| Compound | System | Functional | Remark | Result |
|---|---|---|---|---|
| α-cristobalite SiO2(101) with 4.9 single silanols per nm² | etch step (*O)SiF3 + CH3F(g) → *OCH3 + SiF4(g) (CH3F breaking the last Si-O back bond; once the site has reacted with 2 HF), 1.63 nm² cell | HSE06-D3(BJ)//r²SCAN+rVV10 with a ωB97M-V cluster correction | r2SCAN+rVV10 missed its lab check on barriers; a higher saddle may lie on the way; the saddle covers only a later part of the step | activation barrier (from the adsorbed state) 2.66 eV; transition-state energy (relative to the separated reactants) 2.31 eV |
| H-covered 4H-SiC(000-1) | reaction SiH2(g) + H* → SiH3* (insertion in a surface bond) at a surface C atom, 0.98 nm² cell | r²SCAN+rVV10 | not checked against measurements | activation barrier (from the adsorbed state) 0.43 eV; reverse barrier 2.94 eV |
| β-Si3N4(0001) terminated with 6.0 NH2 and 6.0 NH groups per nm² | reaction N-H* + GaEt3 → N-GaEt2* + C2H6 (first ligand exchange), 1.50 nm² surface cell | HSE06-D3(BJ)//r²SCAN+rVV10 | r2SCAN+rVV10 missed its lab check on barriers | activation barrier (from the adsorbed state) 1.38 eV; transition-state energy (relative to the separated reactants) 0.12 eV; reverse barrier (from the adsorbed products) 1.46 eV; overall barrier (largest rise from any state to a later one, desorption included) 1.38 eV |
| Si(100)-(2×1), with one OH and one H on each dimer, and every OH on the same side of the row | etch step (*Si)2(*SiH)Si(OH) + HF(g) + H2O(g) → (*Si)(*SiH)SiF(OH) + *SiH + H2O(g) (HF breaking the Si-Si back bond, with H2O as the proton's relay), 1.18 nm² cell | HSE06-D3(BJ)//r²SCAN+rVV10 with a CCSD(T) cluster correction | r2SCAN+rVV10 missed its lab check on barriers; a higher saddle may lie on the way | activation barrier (from the adsorbed state) 2.00 eV; transition-state energy (relative to the separated reactants) 0.73 eV; reverse barrier (from the adsorbed products) 2.12 eV |
| otherwise clean Ge(001)-2×1 | reaction SiH3* → SiH2* + H* (decomposition of an adsorbed fragment; the group's H moves to a surface Ge atom that is bonded to its site, and its Si atom bonds to a surface Ge atom that is bonded to its site) at neighbouring atoms of two dimers in one row (Ge-SiH3 and Ge-H), 2.56 nm² cell | r²SCAN+rVV10 | this method missed its lab check on barriers; a state with two lone dangling bonds may have a lower, spin-polarized form | activation barrier 0.60 eV; reverse barrier 0.53 eV |
| amorphous Al2O3 with 7.2×10¹⁴ OH/cm² | reaction WF6 → WF5* + F*, 1.11 nm² supercell | ωB97M-V//r²SCAN+rVV10 | r2SCAN+rVV10 missed its lab check on barriers; a higher saddle may lie on the way; includes a surface proton's move; one patch of a glass that a learned potential made; other bonds change too; the saddle may be that of another motion; the slab has a lower form | activation barrier (from the adsorbed state) 0.47 eV |
| clean (111) surface of copper | reaction Hf(OtBu)4 → C16H35HfO4* + H* (by C-H scission; Hf(OtBu)4 = tetrakis(tert-butoxo)hafnium), 1.48 nm² supercell | RPBE//r²SCAN+rVV10 | r2SCAN+rVV10 missed its lab check on barriers | activation barrier (from the adsorbed state) 1.53 eV; transition-state energy (relative to the separated reactants) 4.22 eV |
| SnF4(001) | ligand transfer F* + SiCl2(CH3)2 → Cl* + SiFCl(CH3)2, which hands Cl to a top Sn atom (originally bonded to 6 F), 1.65 nm² cell | r²SCAN+rVV10 | this method missed its lab check on barriers; a higher saddle may lie on the way | activation barrier (from the adsorbed state) 0.74 eV; transition-state energy (relative to the separated reactants) 0.33 eV; reverse barrier (from the adsorbed products) 1.58 eV; overall barrier (largest rise from any state to a later one, desorption included) 0.74 eV |
| (2×4) mixed-dimer phase of the bare InP(001) surface | reaction PH2C(CH3)3(g) → PHC(CH3)3* + H* (dissociative adsorption; PHC(CH3)3 goes to the In atom and H to the P atom) at the two atoms of one dimer (bare In and bare P), 2.77 nm² surface cell | ωB97M-V//r²SCAN+rVV10 | r2SCAN+rVV10 missed its lab check on barriers | activation barrier (from the adsorbed state) 1.43 eV; transition-state energy (relative to the separated reactants) 0.39 eV; reverse barrier 1.30 eV |
| a-LaAlO3 | reaction La-O + NH3 → La-NH2 + H-O of one molecule with one La-O bond, at the bond site of the lowest-energy saddle point identified | PBE0-D3(BJ) on r²SCAN+rVV10 geometries | barely checked against measurements; a learned potential made the glass; probably about 0.2 eV too low, to judge by coupled cluster on molecules; the search is unsure in glasses with a metal; the attacked bond doesn't fully break | activation barrier (from the molecule's lowest state beside the bond) 0.45 eV |
| clean (110) surface of tungsten | reaction [C4H9O3P]H* + HfCp2Me2 → [C4H9O3P]Hf(C5H5)2Me* + CH4 (HfCp2Me2 = bis(cyclopentadienyl)dimethylhafnium) at a full inhibitor layer of butylphosphonic acid (bound by BuPO3H2 → PC4H10O3* + ½ H2; 5.4 per nm²), less one molecule per cell,, 1.48 nm² supercell | r²SCAN+rVV10 | not checked against measurements; its electronic state is in doubt; the reference layer relaxed to a lower form | activation barrier (from the adsorbed state) 1.93 eV |
| bare CoSi2(111) with the surface stacking sequence Si/Co/Si | reaction MoO2Cl2 → MoO2Cl* + Cl*, 1.10 nm² supercell | RPBE//r²SCAN+rVV10 | r2SCAN+rVV10 missed its lab check on barriers; a higher saddle may lie on the way; other bonds change too; the adsorbed molecule has a nearly broken bond | activation barrier (from the adsorbed state) 0.19 eV |